fluorinated α-Al2O3(0001) with 10.2 F/nm², reaction Al(OH)* + 2 F* → Al vacancy + AlF2(OH)(g) at a top Al atom (originally bonded to 3 F and 3 O), on a reconstructed surface, cell area 1.37 nm² | RPBE//r2SCAN+rVV10 (remark: not checked against measurements; the surface has many rebuilt forms, and lower ones may exist) | desorption energy of the etch product: 3.32 eV
reaction Ru(hfac)2(CO)2* → Ru(CF3C(O)CC(CF3)O)(hfac)(CO)2* + H* on Ru(0001) precovered with 15.7 Zn per nm², 1.59 nm² cell, hfac: hexafluoroacetylacetonate | harmonic transition-state theory on optB88-vdW//rev-vdW-DF2 (remark: the same calculation in rev-vdW-DF2 missed its lab check on clean surfaces' barriers; the barrier may be too high, as the path starts above the reactants' lowest state; may be too fast, as any rise to the separated fragments isn't counted) | log10 of the forward rate constant in s⁻¹ (200 °C): -10.6 | log10 of the forward rate constant in s⁻¹ (300 °C): -6.5 | log10 of the forward rate constant in s⁻¹ (400 °C): -3.7 | log10 of the reaction probability per collision from the gas (300 °C): -19.7
dangling bond of Ge3≡Ge• type near the Ge(001)/GeO2 interface, 1.5 Å into the Ge from interface 2, total charge 0, reaction: Ge-H + HF → Ge-F + H2 | r2SCAN+rVV10 (remark: one path at one site in one model; not checked against measurements) | reverse barrier: 1.62 eV
W2N (I41/amd), free-standing 0.79 nm thick (001) film, 12 atomic layers, both faces W-terminated and cut 0.14 Å above the next N layer | PBEsol on rescaled r2SCAN geometries | density of states at the Fermi level: 0.433 states/(eV atom)
RhSi (Pnma), palladium diffusion by exchange with a vacancy, substitutional on the Si site, paired with a Si vacancy, b < a < c setting, chemical potentials limited by the elemental phases or spontaneous vacancy formation, competing compounds neglected | optB86b-vdW on r2SCAN geometries (remark: the same calculation in r2SCAN missed its lab check; diffusion in real samples may be far faster) | activation energy of diffusion with equilibrium vacancies (Rh-rich): 1.72 eV | activation energy of diffusion with equilibrium vacancies (Si-rich): 3.28 eV
reaction of CH3C(O)OOH with SiF(OH)2(CH3) in water to give CH3COOH and SiF(OH)2(OCH3), non-ionized species at 1 mol·L⁻¹ in pure water, solvent not modeled explicitly | LC-ωPBE-D3(BJ)/SMD//B3LYP-D4 (remark: checked against only a few measurements) | Gibbs energy of reaction at 25 °C: -323.7 kJ/mol
amorphous 1:4:1 indium-gallium-zinc oxide, In atom (neighbours O at 2.03, 2.15, 2.16, 2.18, 2.32 and 2.34 Å; nearest metal Ga at 2.97 Å; 2.87 Å from the defect) at interstitial H (charge +1; as a hydroxyl; nearest metals Ga at 2.2 Å, Zn at 2.4 Å, Ga at 2.7 Å, In at 2.8 Å and In at 2.9 Å) | r²SCAN (remark: such values missed their lab check, which had only other elements; a learned potential made the glass) | quadrupole coupling C_Q of ¹¹⁵In: -225 MHz | field-gradient asymmetry η: 0.30
reaction Ir(C2H4)2(acac)* → Ir(CH3C(O)CC(CH3)O)(C2H4)2* + H* on Ir(211) precovered with 7.7 CO per nm², 1.82 nm² cell, acac: acetylacetonate | harmonic transition-state theory on RPBE//rev-vdW-DF2 (remark: may be too fast, as any rise to the separated fragments isn't counted; the reactant is unbound in this method, so this means little) | log10 of the forward rate constant in s⁻¹ (200 °C): -0.5 | log10 of the forward rate constant in s⁻¹ (300 °C): 1.8 | log10 of the forward rate constant in s⁻¹ (400 °C): 3.5
Y-doped rocksalt ZnO with Y on 12.5% of cation sites and charge-compensating cation vacancies on 6.25%, relaxed lattice parameters and positions (zero stress), one Zn39Y6O48 SQS, no configurational averaging | HSE06 on r2SCAN+rVV10 geometries (remark: this method missed its lab check) | calculated band gap (counting any defect levels): 3.20 eV
a-Si3N4 with NH2 and NH surface densities of 4.3 and 4.3 nm⁻², band of the antisymmetric N-C stretch of CH3 bonded to N (mixed with the rock of CH3 bonded to N; the higher in wavenumber of 2 such; 3 modes per cell) at the reacting site after the step N-H* + Hf(NMe2)4 → N-Hf(NMe2)3* + HNMe2, 1.2 nm² surface cell | PBEsol (remark: one small patch, and a learned potential made the glass; the product may have lower forms) | mean length of the stretching bonds: 1.451 Å
HfF4(-111), reaction Hf(C2H5)* + 3 F* → Hf vacancy + HfF3(C2H5)(g) at a top Hf atom (originally bonded to 6 F), 1.78 nm² cell | r2SCAN+rVV10 (remark: not checked against measurements) | desorption energy of the etch product: 2.95 eV
a-GaZnO (Ga:Zn = 5:1), H atom (neighbours Zn at 1.62 Å (which has 3 O), Ga at 1.76 Å (4 O); nearest O at 2.25 and 2.48 Å) at interstitial H (charge -1; as H on metal; nearest metals Zn at 1.6 Å, Ga at 1.8 Å, Ga at 2.7 Å, Ga at 2.8 Å and Ga at 2.8 Å) | HSE06 on r2SCAN geometries (remark: such values missed their lab check, which had only other elements; a learned potential made the glass; usually not the lowest form at this charge) | quadrupole coupling C_Q of ²H: 0.078 MHz | field-gradient asymmetry η: 0.21